Computed values

- Zn2HfSnO6 [R3]: DFT-PBE (remark: doubtful) directionally averaged hole effective mass (harmonic mean) 4.463 mₑ
- Fe6Co5Pd [#47]: DFT-PBEsol formation energy from the elements 0.02 eV per atom